Simulation summary

Ir-Co-Al compound IrCoAl2 [Fm-3m] / DFT-PBEsol (remark: without LO-TO splitting) / maximum zone-center phonon frequency (no LO-TO splitting) 361 cm-1